DFT results

At the r²SCAN level, BaMn2V2O8 [R-3] shows a largest atomic spin magnetic moment of 4.440 μB.
At the rev-vdW-DF2 level, ordered WS0.25Se1.5Te0.25 [Cm] shows a cell volume per atom of 20.9 Å³/atom.
According to PBEsol, NaLi2F3 (sodium lithium fluoride) [Immm] (at 1.5 GPa) has a lattice parameter a of 2.924 angstrom, a b lattice parameter of 4.317 angstrom, a unit-cell parameter c of 8.929 angstrom, a crystal density of 2.766 g/cc, an average nearest-neighbor distance of 2.006 angstrom and a shortest Na–neighbor distance in the first coordination shell of 2.158 angstrom.
At the PBE level, ordered In0.5Al0.5N [Cm] (-0.8% biaxial strain in the (001) plane) shows a mh* (harmonic average over directions) of 0.498 m0.
According to revPBE, YAl2 [Fd-3m] has a DOS near EF (about ±0.2 eV) of 0.587 states/eV per atom.
At the AM05 level, cubic SrF2 (remark: without LO-TO splitting) shows a highest-frequency Γ mode without LO–TO splitting of 276 cm⁻¹. In the lab, it shows a highest zone-centre phonon of 383 cm⁻¹ (fluorite, 300 K).
According to r²SCAN, Nb5P6 [P63/mcm] has a cell volume per atom of 17.0 Å³/atom.
At the GFN1-xTB (tight binding) level, willemite-II Si3N4 [I-43d] (at 16 GPa) shows a frequency of the lowest Γ-point optical mode (negative values denote imaginary frequencies) of 226.1 cm⁻¹.
According to PBE, ordered Sc0.8In0.2N [I4/mmm] (+0.75% biaxial strain in the (001) plane) has a perpendicular strain ε⊥ along the (001) normal of -0.505 %.
According to PBEsol, B2 FeCo has a DOS near EF (about ±0.2 eV) of 0.723 states/eV per atom, an avg. Fermi velocity vF of 3.862 10⁵ m/s, a spin polarization ratio near the Fermi energy of -55.94 %, a largest atomic spin magnetic moment of 2.739 μB, an orientationally averaged unscreened plasma frequency of 6.373 eV and a product of resistivity and electron mean free path, averaged over directions of 7.366 10⁻¹⁶ Ω m². As measured, it has an ordered moment of 2.9 μB (for Fe).
At the HSE06 level, InP (indium phosphide) (-2% uniaxial strain along [111]) shows a calculated band gap of 1.23 eV. When unstrained InP (sphalerite, F-43m) is measured, the band gap is 1.35 eV (at Γ).
At the SevenNet-0 (machine-learned potential) level, TiNbO4 (titanium niobium oxide) [Cmmm] shows a cell volume per atom of 11.5 Å³/atom.